We ran mBEEF on Na2Li2HfO4 (space group P-1) and found that its onset of strong absorption (10 per μm) is 4.857 eV, its reflectance at 589 nm is 7.998 %, its refractive index at 589 nm is 1.789, its extinction coefficient at 589 nm is 0.000, its refractive index at 193 nm is 2.014 and its extinction coefficient at 193 nm is 0.521.
When a neutral iron vacancy defect (site 1 of 6) in Fe14GeZn (space group Cmmm, #65) (32-site supercell, all Δμ = 0 relative to the elemental phases) is calculated with DFT (PBEsol), the formation energy is 2.25 eV.
We ran DFT (PBEsol) on GaRhZn2(0001) (space group P6_3/mmc, #194) (4.0 Å thick) and found that its surface energy is 1.29 J/m².
When a two-dimensional crystal of I2Mg2Se (space group P-3m1, #164) (3-layer stack) is calculated with HISS+SOC, the theoretical smallest direct gap is 4.057 eV.
We ran HISS on AgLaZn2 (space group Fm-3m, #225) and found that its density of states within about 0.2 eV of the Fermi level is 0.326 states/eV per atom and its mean Fermi velocity is 5.521 10⁵ m/s.
When a two-dimensional crystal of Cu2HfSe3 (space group P2_1/m, #11) (2-layer stack) is calculated with HISS+SOC, the mean electron effective mass is 0.40 electron masses.
We ran DFT (r2SCAN) on selenium substituting for oxygen (site 1 of 4) in CaGa4O7 (space group C2/c, #15) (1/14 substitution) and found that its lattice constant a is 13.77 Å, its lattice constant b is 9.344 Å, its lattice constant c is 5.635 Å, its mean distance from the doped site to its 2 nearest neighbours is 2.322 Å and its change in volume per atom is 7.403 %.
When BaMnO6W(11-20) (space group P312, #149) (7.6 Å thick) is calculated with hybrid DFT (HSE06), the largest spin moment on one atom is 2.724 μB.
When Cl8Hg2K2Pd (space group C2/m, #12) is calculated with MACE-MPA-0 (machine-learned potential), the volume is 31.0 Å³ per atom.
When LaSSeY(11-20) (space group R3m, #160) (8.0 Å thick) is calculated with hybrid DFT (HSE06), the work function is 2.43 eV.
When iridium substituting for indium in TiAl3-type InPd3 (space group I4/mmm, #139) (1/8 substitution) is calculated with DFT (PBEsol), the substitution energy is 2.66 eV.
We ran MACE-MPA-0 (machine-learned potential) on Ru3ScSn2(10-10) (space group P-3m1, #164) (7.8 Å thick) and found that its surface energy is 1.89 J/m².
When AgBa2LiP2(11-20) (space group P-6m2, #187) (11.1 Å thick) is calculated with N12, the ionization potential is 2.95 eV.
When fluorine substituting for oxygen (site 1 of 2) in CLa6N2O3 (space group C2/m, #12) (16.7% F substitution) is calculated with r2SCAN+D3(BJ)-ATM, the density of states within about 0.4 eV of the Fermi level is 0.284 states/eV per atom.
We ran PET-OMat-S (machine-learned potential) on Mg3N2 (space group Ia-3, #206) and found that its formation energy is -0.80 eV per atom. As measured, it has a formation enthalpy of -463.2 kJ/mol (298 K).
We ran hybrid DFT (HSE06) on O4SeSr (space group I4_1/a, #88) and found that its formation energy is -1.76 eV per atom. When O4SeSr (monoclinic, P21/c) is measured, the formation enthalpy is -1156 kJ/mol.
When minium (O4Pb3) is calculated with N12 (remark: doubtful: it includes the strain energy of another functional's geometry), the formation energy is -1.02 eV per atom. Experiment gives O4Pb3 (P42/mbc) a formation enthalpy of -718.4 kJ/mol (298.15 K).
We ran DFT (PBEsol) on a neutral magnesium vacancy defect (14-fold site) in Mg3Pd4Sb (space group R-3m, #166) (32-site supercell, all Δμ = 0 relative to the elemental phases) and found that its formation energy is 2.16 eV.
When CaHfNi2 (space group P4/mmm, #123) is calculated with DFT (PBEsol), the volume is 17.5 Å³ per atom.
When a two-dimensional crystal of AlGe2O6Ta is calculated with HSE12, the ionization potential is 6.77 eV.
We ran DFT (r2SCAN) on Cr2PtW (space group Ama2, #40) (remark: doubtful: it includes the strain energy of another functional's geometry) and found that its formation energy is 0.11 eV per atom.
When Cd2GaLiS2Se2 (space group Fmm2, #42) is calculated with DFT (PBEsol), the static dielectric constant is 9.3.
We ran hybrid DFT (HSE06) on indium substituting for zinc in AgSi2SrZn (space group I-4m2, #119) (1/5 substitution) (remark: doubtful: it includes the strain energy of another functional's geometry) and found that its substitution energy is 0.28 eV.
When the neutral carbon interstitial in Al4Pt2TaTi (space group Pmm2, #25) (32-site supercell, all Δμ = 0 relative to the elemental phases) is calculated with PET-OMat-S (machine-learned potential), the formation energy is 0.60 eV.
When the neutral oxygen interstitial in IrPTi (space group Pnma, #62) (24-atom host supercell) is calculated with PBEsol+U, the density of states within about 0.4 eV of the Fermi level is 0.337 states/eV per atom.
When CrCs2F6Rb (space group Fm-3m, #225) is calculated with PET-OMat-S (machine-learned potential), the shear modulus (Hill average) is 14.00 GPa, the Young's modulus (Hill average) is 36.55 GPa, the elastic constant C11 is 64.23 GPa, the elastic constant C12 is 14.90 GPa, the elastic constant C44 is 9.40 GPa and the highest zone-centre vibration of the computed cell is 499.7 cm⁻¹.
When AlMnV4 (space group P4/mmm, #123) is calculated with DFT (LDA), the density of states within about 0.4 eV of the Fermi level is 1.179 states/eV per atom.
We ran SOGGA on AgNi2Sc (space group P4/mmm, #123) and found that its density of states within about 0.4 eV of the Fermi level is 0.411 states/eV per atom.
When a sheet of MgB2F8 (space group C2/m) (1 layer) is calculated with HSE06+D3, the theoretical band gap is 10.59 eV.
We ran hybrid DFT (HSE06) on gold substituting for rhodium in IrRh3 (space group Pm-3m, #221) (1/24 substitution) and found that its substitution energy is 1.06 eV.
When La2Cu2AsP (space group C2/m) is calculated with BLYP, the density of states within about 0.4 eV of the Fermi level is 0.630 states/eV per atom.
When platinum substituting for palladium (site 3 of 7) in Cu3Pd13 (space group Amm2, #38) (1/26 substitution) is calculated with DFT (r2SCAN), the substitution energy is -0.16 eV.